Computed values

a-In-Zn-O (cation ratio In:Zn = 1:3), In atom (bonded to 5 O; 2.95 Å from the defect) at an O vacancy (charge +2; the missing O was bonded to 2 In and 2 Zn; nearest metals Zn at 2.1 Å, Zn at 2.5 Å, In at 2.5 Å, Zn at 2.9 Å and In at 2.9 Å); r²SCAN (remark: such values missed their lab check, which had only other elements; a learned potential made the glass; includes a lasting rearrangement of the glass; the sign means little, as η is near 1); quadrupole coupling C_Q of ¹¹⁵In: 264 MHz; field-gradient asymmetry η: 0.91
amorphous In-Ga-Zn-O (In:Ga:Zn = 2:3:1), In atom (bonded to 5 O; 3.73 Å from the defect) at an O vacancy holding one H (charge +1; as H on metal; the missing O was bonded to 2 In, 1 Ga and 1 Zn; nearest metals Ga at 2.1 Å, In at 2.2 Å, Zn at 2.3 Å, In at 2.9 Å and Ga at 3.5 Å); r²SCAN (remark: such values missed their lab check, which had only other elements; a learned potential made the glass); quadrupole coupling C_Q of ¹¹⁵In: -229 MHz; field-gradient asymmetry η: 0.37